DFT results

Compound & Symmetry & System & Method & Remark & Hf-177 isotropic HFCC [MHz] & ¹⁷⁷Hf dipolar HFC A_dip (A∥ = A_iso + 2A_dip) [MHz] \\
\hline
HfO₂ & Pca2₁, #29 & O-site N adjacent to Hf-site Sc (N_{O}–Sc_{Hf}), charge +1, spin 1/2, on the O site with 3 Hf at a mean 2.10 Å, about C1 symmetry, nucleus: Hf with 7 O at 2.09 to 2.29 Å, 3.08 Å from the atom with the most spin & HSE & the electron may be partly the host's own; the isotropic part lacks core polarization & 26.1 & 2.42 \\
ZrHfO₄ & Pc, #7 & Hf-site Y adjacent to Zr-site Y (Y_{Hf}–Y_{Zr}), polar orthorhombic phase, Hf and Zr in alternate (001) planes, charge -1, spin 1/2, about C1 symmetry, nucleus: Hf with 7 O at 2.05 to 2.21 Å, 2.16 Å from the atom with the most spin & HSE & this charge is never the stable one; the isotropic part lacks core polarization & -20.8 & 0.67 \\